| Formula | System | Functional | Result |
|---|---|---|---|
| gaseous Ga(MeCp) | - | PBE0-D3(BJ) | molecular dipole 0.37 D; ε_HOMO -6.61 eV; calculated ΔE_HOMO-LUMO 6.29 eV; E_ZPE 291.3 kJ mol⁻¹; standard-state entropy at 298 K 351 J/(mol K); harmonic IR peak position of the most intense band 804 cm⁻¹ |
| gaseous Hf(iPr)Cl3 | - | PBE0-D3(BJ) | molecular dipole 1.61 D; ε_HOMO -7.50 eV; calculated ΔE_HOMO-LUMO 5.88 eV; E_ZPE 250.0 kJ mol⁻¹; standard-state entropy at 298 K 456 J/(mol K); harmonic IR peak position of the most intense band 391 cm⁻¹ |
| gaseous Sc(CH3N(CH3)NH)Cl2 | - | ωB97X-D3(BJ) | μ_tot 5.76 D |
| gaseous GeCl2 | name: germanium dichloride | ωB97M-V without VV10//ωB97X-D3(BJ) | μ_tot 2.19 D |
| gaseous SiCl2(SMe2) | - | PBE0-D3(BJ) | molecular dipole 5.20 D; ε_HOMO -6.41 eV; calculated ΔE_HOMO-LUMO 5.48 eV; E_ZPE 212.1 kJ mol⁻¹; standard-state entropy at 298 K 412 J/(mol K); harmonic IR peak position of the most intense band 444 cm⁻¹ |
| gaseous MoCl4(OEt) | name: tetrachloro(ethoxo)molybdenum | ωB97M-V without VV10//ωB97X-D3(BJ) | μ_tot 4.78 D |
| gaseous Mg(allyl) | name: (allyl)magnesium | ωB97M-V without VV10//ωB97X-D3(BJ) | μ_tot 0.77 D |
| gaseous MoF4I | - | ωB97X-D3(BJ) | μ_tot 1.17 D |
| two-atom system of uncharged V and Ru in free space | lowest electronic state found, positive if the Ru end is positive | scalar-relativistic r²SCAN | dipole moment at a separation of 1.2 Å -1.61 D; dipole moment at a separation of 1.3 Å -1.40 D; dipole moment at a separation of 1.4 Å -1.20 D; dipole moment at a separation of 1.5 Å -1.03 D; dipole moment at a separation of 1.6 Å -0.92 D; dipole moment at a separation of 1.8 Å -1.02 D |
| two-atom system of uncharged I and Ir in free space | lowest electronic state found, positive if the Ir end is positive | scalar-relativistic r²SCAN | dipole moment at a separation of 0.4 Å -1.18 D; dipole moment at a separation of 0.45 Å 1.34 D; dipole moment at a separation of 0.5 Å 1.11 D; dipole moment at a separation of 0.6 Å -2.92 D; dipole moment at a separation of 0.7 Å -4.19 D; dipole moment at a separation of 0.8 Å -4.46 D |
| two-atom system of uncharged Ni and Ga in free space | lowest electronic state found, positive if the Ga end is positive | scalar-relativistic r²SCAN | dipole moment at a separation of 0.6 Å 0.80 D; dipole moment at a separation of 0.7 Å -0.63 D; dipole moment at a separation of 0.8 Å -0.16 D; dipole moment at a separation of 0.9 Å -0.17 D; dipole moment at a separation of 1 Å -1.17 D; dipole moment at a separation of 1.1 Å -0.87 D |
| an isolated pair of neutral Be and Xe atoms | lowest electronic state found, positive if the Xe end is positive | scalar-relativistic r²SCAN | dipole moment at a separation of 1.5 Å 7.11 D; dipole moment at a separation of 1.6 Å 3.77 D; dipole moment at a separation of 1.8 Å 6.91 D; dipole moment at a separation of 2 Å 6.16 D; dipole moment at a separation of 2.2 Å 5.12 D; dipole moment at a separation of 2.4 Å 4.04 D |
| gaseous ZnEt2(NHMe2) | name: (dimethylamine)diethylzinc | ωB97M-V without VV10//ωB97X-D3(BJ) | μ_tot 3.75 D |
| gaseous Nb(NtBu)F | name: (tert-butylimido)fluoroniobium | ωB97M-V without VV10//ωB97X-D3(BJ) | μ_tot 2.29 D |
| gaseous MoCl4(OiPr) | - | PBE0-D3(BJ) | molecular dipole 5.16 D; ε_HOMO -7.25 eV; calculated ΔE_HOMO-LUMO 2.86 eV; E_ZPE 272.1 kJ mol⁻¹; standard-state entropy at 298 K 499 J/(mol K); harmonic IR peak position of the most intense band 994 cm⁻¹ |
| gaseous CH3CH2C(O)CHCHCCH | - | PBE0-D3(BJ) | magnitude of the electric dipole moment, μ 2.67 D; ε_HOMO -7.41 eV; calculated E_LUMO − E_HOMO 5.16 eV; ZPVE 335.2 kJ mol⁻¹; S_m° (T = 298 K) 383 J/(mol K) |